When orthorhombic BaRb2GeTe4 in P2_12_12 is calculated with r²SCAN+rVV10, the average volume per atom is 39.6 Å^3/atom.
We ran HSE06+D3 on rhombohedral SnGeSeS in R3m and found that its average volume per atom is 24.0 Å^3/atom.
When orthorhombic hafnium oxide (Hf8O15) in Imm2 is calculated with r2SCAN, the average volume per atom is 11.4 Å^3/atom.
We ran r2SCAN on ScHfZrN3 in Imm2 and found that its average volume per atom is 11.7 Å^3/atom.
When TmRe2 in P63/mmc is calculated with r2SCAN, the average volume per atom is 18.1 Å^3/atom.
We ran r2SCAN on AgIr3O8 in Cmmm and found that its average volume per atom is 11.1 Å^3/atom.
When orthorhombic copper iridium oxide (CuIr3O8) in Cmmm is calculated with r2SCAN, the average volume per atom is 10.4 Å^3/atom.
When orthorhombic titanium niobium sulfide (TiNbS2) in Imm2 is calculated with PBEsol, the average volume per atom is 14.8 Å^3/atom.
When rhombohedral LiBC in R3m is calculated with vdW-DF3-opt2, the average volume per atom is 7.9 Å^3/atom.
We ran r²SCAN+U on triclinic zinc iron tungsten oxide (Zn2FeWO6) in P1 and found that its average volume per atom is 10.9 Å^3/atom.
We ran HSEsol on cubic lead gallium sulfide (PbGa4S4) in Pa-3 and found that its average volume per atom is 22.2 Å^3/atom.
When Lu5Th3V5WRe2B32 in Pm is calculated with r2SCAN, the average volume per atom is 10.3 Å^3/atom.
When Sr4Ga6O12Te in I-43m is calculated with r2SCAN, the average volume per atom is 19.3 Å^3/atom.
We ran r²SCAN+rVV10 on CsAg4InSnAs4Se12 in I-4 and found that its average volume per atom is 28.1 Å^3/atom.
We ran r2SCAN on tetragonal beryllium antimonide (BeSb2) in I4_1/amd and found that its average volume per atom is 26.1 Å^3/atom.
We ran PBEsol on orthorhombic VSiB in Cmcm and found that its average volume per atom is 9.9 Å^3/atom.